Calculated properties

compound  space group  method  remark  result
MnHC2O3  P21/c  r²SCAN  -  stiffness coefficient c46 2.3 GPa
Ag3InSe4Ti  P-43m  r2SCAN+rVV10  -  energy offset between the first and second valence bands 0.00 eV
Br8Fe2Li  P-1  r2SCAN+U+rVV10  -  Fe 3d orbital occupancy per atom 6.0; band center ε_3d − E_VBM of occupied Fe states -5.41 eV; Br 4p orbital occupancy per atom 5.4; band center ε_4p − E_VBM of occupied Br states -1.54 eV
Rb3H3As2O8  P1  HSE06  -  calculated smallest valence-to-conduction band separation at the same k-point 5.79 eV; calculated electronic band gap Eg with SOC included 5.79 eV
Al2Ni4ScTa  P4/mmm  r²SCAN  -  Sc 3d orbital occupancy per atom 2.0; centroid of the occupied Sc 3d PDOS (EF = 0) -2.63 eV; Ta 5d orbital occupancy per atom 4.1; centroid of the occupied Ta 5d PDOS (EF = 0) -3.30 eV; Ni 3d orbital occupancy per atom 8.9; centroid of the occupied Ni 3d PDOS (EF = 0) -2.32 eV
AsCsCuRb  Ama2  r2SCAN+rVV10 shifted to the HSE06 gap  -  na(589 nm) 3.39; b-axis refractive index at 589 nm 3.39; real part of the refractive index for E ∥ c at 589 nm 2.65
MgNpS5Sr2  Cmc21  r²SCAN  -  Mg–S nearest-neighbor distance 2.38 Å; Np–S nearest-neighbor distance 2.68 Å; Sr–S nearest-neighbor distance 2.95 Å
AsCrS  Pca21  r²SCAN  -  opposite-spin valence band edge below the VBM 0.10 eV; opposite-spin CBM relative to the overall CBM 0.22 eV
CdNaO4P  Pnma  HSE06  -  calculated smallest valence-to-conduction band separation at the same k-point 4.90 eV; calculated electronic band gap Eg with SOC included 4.89 eV
Ag2F8PbTl  P2/m  HSE06  -  calculated electronic band gap 0.19 eV
CGe6Nb10  P-31m  r²SCAN  metallic, and in good metals electrons carry most of the heat  B/G 1.80; longitudinal elastic wave velocity (vl) 6.37 km/s; transverse wave speed cT 3.60 km/s; average sound velocity 4.00 km/s; Debye temperature 473 K; minimum lattice contribution to the thermal conductivity 1.2 W/(m·K)
CaGaIrZn  C2/m  r²SCAN  -  Ga 4p orbital occupancy per atom 2.6; centroid of the occupied Ga 4p PDOS (EF = 0) -3.21 eV
Ho2CF2  P-3m1  r²SCAN  -  mn* parallel to the (001) plane 0.46 m₀; me* along c 0.85 m₀
Mg3RhRu2Sn3  P-62m  r²SCAN  -  Mg–Rh nearest-neighbor distance 2.61 Å; Mg–Ru nearest-neighbor distance 2.74 Å; Rh–Sn nearest-neighbor distance 2.84 Å
C19H16ClNO3  P21  r2SCAN+rVV10  -  N-site Vzz -2.51 ×10²¹ V/m²; (Vxx − Vyy)/Vzz at the N site 0.13; N quadrupolar coupling magnitude 1.24 MHz; highest NQR transition frequency for N 0.970 MHz; Cl-site Vzz 34.7 ×10²¹ V/m²; (Vxx − Vyy)/Vzz at the Cl site 0.11
SrAgSb  P63/mmc  r2SCAN+rVV10  -  me* 0.28 m₀